DFT results

* the gas-phase insertion AlH(CH3)2 + SiCl2 → Al(SiHCl2)(CH3)2: ωB97X-D3(BJ) Hirshfeld charge on Al in the product 0.51 e, Hirshfeld charge on Si in the product 0.18 e